DFT results

W incorporated at one Si lattice site in the surface plane of CoSi(100) with mixed Co–Si termination was studied in rev-vdW-DF2, where its z(W) − z(top atoms of clean surface) equals 0.12 angstrom, its W off-centering distance equals 0.17 angstrom, its closest tungsten–cobalt contact distance equals 2.38 angstrom, its closest tungsten–silicon contact distance equals 2.67 angstrom, its net charge on tungsten (Bader partitioning) equals 0.54 e and its largest atomic displacement in the host lattice equals 0.10 angstrom.